α-Al$_2$O$_3$, vacancy–C defect pair (V$_{\mathrm{O}}$–C$_{\mathrm{O}}$), charge -1, spin 1/2, about C1 symmetry, nucleus: Al with 4 O at 1.82 to 2.04 Å and 1 C at 1.88 Å, 3.63 Å from the atom with the most spin / DD-PBE0 on HSE06 geometries (remark: the isotropic part lacks core polarization) / isotropic component of the aluminum-27 hyperfine interaction: -27.9 MHz / ²⁷Al dipolar hyperfine coupling b (A$_∥$ = a$_{iso}$ + 2b): 4.15 MHz
wurtzite AlN, N-on-Al antisite (N$_{\mathrm{Al}}$), charge +3, spin 1/2, about Cs symmetry, nucleus: Al with 4 N at 1.88 to 1.91 Å, 4.77 Å from the atom with the most spin, mean of 2 alike / r2SCAN on HSE06 geometries (remark: the isotropic part lacks core polarization) / isotropic component of the aluminum-27 hyperfine interaction: 1.39 MHz / ²⁷Al dipolar hyperfine coupling b (A$_∥$ = a$_{iso}$ + 2b): 0.22 MHz